Compound; Case; Theory; Shortest adsorbate–surface H–Ti distance (H of the adsorbate, Ti of the surface) [Å]; Vertical distance of the precursor's Mo above the undisturbed layer's highest heavy atom [Å]; q_Bader of the adsorbed molecule [e]
bare TiN(100) slab; "bis(ethylbenzene)molybdenum adsorbed on a full inhibitor layer of 3-hexyne (bound by hexyne → C6H9* + ½ H2; 2.8 per nm²), less one molecule per cell,, A = 1.78 nm² per cell"; r2SCAN+rVV10; 2.74; 0.1; 0.02